{"compound": "amorphous InGaZnO4", "system": "In atom (bonded to 5 O; 3.52 Å from the defect) at an O vacancy holding one H (charge +1; as H on metal; the missing O was bonded to 2 In and 1 Ga; nearest metals Ga at 1.9 Å, In at 2.1 Å, In at 2.7 Å, In at 3.5 Å and In at 3.6 Å)", "method": "LAK on r2SCAN geometries", "remark": "such values missed their lab check, which had only other elements; a learned potential made the glass", "C_Q(¹¹⁵In) [MHz]": 137}